{"compound": "trigonal Mo3WS4Se2Te2", "space_group": "No. 156", "system": "P3m1 ordering, 8% unlike pairs", "method": "LDA", "remark": "doubtful: it includes the strain energy of another functional's geometry", "energy relative to the P3m1 order with 0% unlike pairs [meV/atom]": -1.131}
{"compound": "trigonal Mo2WS2Se2Te2", "space_group": "No. 156", "system": "P3m1 ordering, 8% unlike pairs", "method": "r²SCAN", "remark": "doubtful: it includes the strain energy of another functional's geometry", "energy relative to the P3m1 order with 0% unlike pairs [meV/atom]": -0.973}
{"compound": "monoclinic Rb2SnPbAsBi", "space_group": "No. 6", "method": "GGA-PBEsol", "energy relative to the P3m1 order with 0% unlike pairs [meV/atom]": 0.207}
{"compound": "W3S2Se2Te2", "space_group": "P3m1", "system": "P3m1 order with 4% unlike pairs", "method": "B1WC", "remark": "doubtful: it includes the strain energy of another functional's geometry", "energy relative to the P3m1 order with 0% unlike pairs [meV/atom]": -5.016}